{"formula": "free-standing (100) slab of tetragonal (P42/nmc) HfO2 with 8 cation layers", "case": "orientation given for a 3.6 × 3.6 × 5.2 Å bulk cell, excess oxygen bound as peroxide, 1 O per 37 Å² cell on each surface", "xc": "r2SCAN+rVV10", "remark": "not checked against measurements; it may have no barrier to the lower form; only metastable", "Δd_1,2/d_bulk (cation layers counted from the surface, average of both surfaces) [%]": -18.9, "Δd_2,3/d_bulk (cation layers counted from the surface, average of both surfaces) [%]": 10.9, "Δd_3,4/d_bulk (cation layers counted from the surface, average of both surfaces) [%]": -3.4, "Δd_4,5/d_bulk (cation layers counted from the surface, average of both surfaces) [%]": 2.7}